Simulation summary

Compound  Theory  Remark  Log10 of the rate constant in cm³ molecule⁻¹ s⁻¹ (100 °C, high-pressure limit)  Log10 of the rate constant in cm³ molecule⁻¹ s⁻¹ (200 °C, high-pressure limit)  Log10 of the rate constant in cm³ molecule⁻¹ s⁻¹ (300 °C, high-pressure limit)  Log10 of the rate constant in cm³ molecule⁻¹ s⁻¹ (400 °C, high-pressure limit)
reaction of WCl6 with HBr to form WBrCl5 and HCl in the gas phase  transition-state theory with Eckart tunneling on ωB97M-V//ωB97X-D3(BJ)  this method missed its lab check on rates  -28.5  -25.1  -22.8  -21.2